Simulation summary

crystal	symmetry	system	expt.	functional	remark	result
Cd3Zn2S3Te2(010) surface	Cm, monoclinic	slab thickness = 8.3 Å	-	DFT-PBEsol	-	IP 5.67 eV
CsRu2P2	I4/mmm, tetragonal	-	-	DFT (r2SCAN)	-	a-axis length 4.032 Å; c 14.11 Å; density 5.747 g/cm^3; avg. NN distance rNN 2.588 Å; average bond length from P to its 4 closest atoms 2.300 Å
La2PtN2	I4/mmm, tetragonal	C_N center, substitution level 1/10	-	DFT (r2SCAN)	-	energy of substitution 2.90 eV
Hg2Zn2S3Te	P3m1	-	-	Stillinger-Weber (force field)	without LO-TO splitting	top zone-centre optical mode 444 cm⁻¹
In3Ga2P4As	I-4m2, tetragonal	Sn_In center (next to 2 As and 2 P), substitution level 1/9	-	BEEF-vdW	doubtful: it includes the strain energy of another functional's geometry	energy of substitution 1.00 eV
Y2IrPdC	P4/mmm, tetragonal	V_Ir[0] center, calculated in a cell of 40 atoms	-	hybrid DFT (HSE06)	-	electronic DOS in a window of about ±0.4 eV centered on the Fermi energy 0.318 states/eV per atom
V2Pt3Se5Te5	Cm, monoclinic	freestanding sheet, N = 2 layers	-	r²SCAN+D3(BJ)	doubtful	electron work function 4.82 eV
Au8AgIn2(001) surface	Immm, orthorhombic	slab thickness = 17.7 Å	-	PET-MAD-S 1.6 (machine-learned potential)	-	surface energy γ 0.90 J m-2
B27 TiSi(110) surface	-	slab thickness = 6.3 Å	-	DFT-PBEsol	-	surface energy γ 2.11 J m-2
HfZr5Al6	Ima2, orthorhombic	far configuration	-	r²SCAN+SOC	doubtful: it includes the strain energy of another functional's geometry	pair binding energy (negative = bound) 0.002 eV
Hf4MoGe3	C2/c	-	-	hybrid DFT (HSE06)	-	electronic DOS in a window of about ±0.4 eV centered on the Fermi energy 0.357 states/eV per atom
MgSc4AgZn2	R-3m, rhombohedral	-	-	r²SCAN-L	-	electronic DOS in a window of about ±0.4 eV centered on the Fermi energy 0.875 states/eV per atom
W2IrCo	P4/mmm, tetragonal	V_Ir[0] center, 32-atom cell, chemical potentials of the pure elements	-	PET-OMat-S (machine-learned potential)	-	E_f 3.57 eV
Cs2LiCrI6	P-3m1	-	-	DFT-PBEsol	-	largest local magnetic moment (spin contribution) 3.029 Bohr magnetons
MoP(110) surface	I4_1md, tetragonal	slab thickness = 5.6 Å	-	r²SCAN+SOC	-	electronic DOS in a window of about ±0.2 eV centered on the Fermi energy 1.016 states/eV per atom
Rh3S8	R-3, rhombohedral	Br_S center (4-fold site), substitution level 1/24	-	DFT (r2SCAN)	-	a-axis length 8.109 Å; c 9.844 Å; average nearest-neighbor distance at the 4-coordinate dopant site 2.592 Å; change in cell volume per atom 1.578 %
CoPd	R-3m	-	CoPd (phase not stated): ordered moment = 2 μB (for Co, neutron diffraction)	DFT (LDA)	-	electronic DOS in a window of about ±0.2 eV centered on the Fermi energy 1.044 states/eV per atom; mean Fermi velocity ⟨vF⟩ 3.319 10⁵ m/s; spin polarization near the Fermi level -56.43 %; largest local magnetic moment (spin contribution) 1.779 Bohr magnetons
WMo8	I4/mmm, tetragonal	V_Mo[0] center (next to 6 Mo and 2 W), 27-atom cell, W-rich growth conditions	-	r²SCAN+SOC	doubtful: it includes the strain energy of another functional's geometry	E_f 3.38 eV
V5P3	P6_3/mcm, hexagonal	-	-	HSEsol	-	electronic DOS in a window of about ±0.4 eV centered on the Fermi energy 0.572 states/eV per atom
AgBiW2O8	C2/m	neutral Bi interstitial, 24-atom cell	-	DFT (r2SCAN)	-	maximum displacement of a host atom from its unrelaxed position 2.732 Å
CrW5Pt2	P-4m2, tetragonal	-	-	optB86b-vdW	doubtful: it includes the strain energy of another functional's geometry	mixing enthalpy with respect to Pm-3n Cr3Pt and Pm-3n W3Pt 14.09 meV atom⁻¹
Y2AsSb	-	(11-20) film, about 8 Å thick (on the ordered crystal's own axes), with Lu for the outermost Y	-	DFT (LDA)	-	electron work function 4.23 eV
CaH4SeO6	C2/c	neutral H vacancy (site 1 of 2), 24-atom cell	-	DFT (r2SCAN)	doubtful: two programs disagree under PBEsol	largest local magnetic moment (spin contribution) 0.739 Bohr magnetons
perovskite LaYO3(001) surface	-	slab thickness = 5.8 Å	-	DFT (r2SCAN)	-	surface energy γ 1.25 J m-2